r2SCAN meta-GGA predicts that La₃GaSn₆ (Cmmm) has an unscreened Drude ħω_p of 3.83 eV, a minimum unscreened plasma energy over polarizations of 2.73 eV, a lowest bulk plasmon energy of 13.21 eV, a −Re(ε)/Im(ε) at a wavelength of 633 nm of 0.24, a solar absorptance of an opaque sample of 36 % and a fraction of daylight transmitted by a 10-nm-thick film of 24 %.

r2SCAN meta-GGA predicts that LaMg₅Ir₂ (Immm) has a shear modulus of elasticity of 32.8 GPa, a modulus of elasticity of 84.9 GPa, a ν of 0.29, a theoretical density of 6.31 g cm⁻³, a bulk modulus of 68.1 GPa and a universal anisotropy index A^U of 0.81.

r2SCAN+U gives TlNpCl₆ (P3̄1c) an on-site magnetic moment m_Np of 2.24 μB and an on-site magnetic moment m_Cl of -0.07 μB.

r2SCAN+rVV10 gives Sr₄SbSe₂ (Cmcm) an electron count per formula unit in the interstitial region of 0.32.